First-principles data

Calculations on Sr2Y2Cu2O7 (Ima2) with DFT (r2SCAN) yield a hole eff. mass (b direction) of 0.38 m_e and a hole effective mass along the c axis of 0.43 m_e.

Calculations on Mg3PtH6 (Cmc21) with DFT (r2SCAN) yield a NN Pt–H separation of 1.64 Å and a NN Mg–H separation of 1.93 Å.

Calculations on Pt2SbTe (R3m) with r2SCAN+rVV10 yield an orbital-resolved DOS at EF for Pt 5d (eV⁻¹ per Pt atom) of 0.22, an orbital-resolved DOS at EF for Sb 5s (eV⁻¹ per Sb atom) of 0.036, an orbital-resolved DOS at EF for Sb 5p (eV⁻¹ per Sb atom) of 0.50, an orbital-resolved DOS at EF for Te 5s (eV⁻¹ per Te atom) of 0.025 and an orbital-resolved DOS at EF for Te 5p (eV⁻¹ per Te atom) of 0.45.

Calculations on La2MgNi4As3 (P-4m2) with DFT (r2SCAN) yield a C_abs/V of a small sphere in water (400–700 nm) of 18 μm²/μm³ and a C_abs/V of a small sphere in water (700–1350 nm) of 7.8 μm²/μm³.